crystal; system; functional; remark; segregation energy from its most stable site in bulk Mo (negative if bound) (most stable site) [eV]
W at the Σ17 (530)[001] symmetric tilt grain boundary in bcc Mo; 1.15 solute atoms per nm²; r2SCAN meta-GGA; "this method missed its lab check; the solute's site lies off the boundary plane"; 0.03